[hybrid DFT (HSE06)] HgPb₂S₃(100) slab in C2/m, 18.0 Å thick film: surface energy = 0.3 J m⁻²
[PBEsol+DMFT] Sc8MnFeAl6 in I4/mmm: largest long-lived d-shell local moment in the paramagnetic state = 2.913 Bohr magnetons, max. instantaneous d moment = 3.208 Bohr magnetons
[mTASK] SiTe₂ in P2₁/c, 2D slab, 2-layer slab: electron affinity = 2.9 eV
[rMS-RPBEl] CdTlSb(010) slab in Pnma, 9.9 Å thick film: electron affinity = 3.5 eV